First-principles data

Si, defect pair of a Si vacancy and Zn at a substitutional site, charge state -2, S = 1, approximately C_3v symmetry / r2SCAN on HSE06 geometries / net spin on all the Si atoms: 1.99 electrons / net spin on all the Zn atoms: 0.01 electrons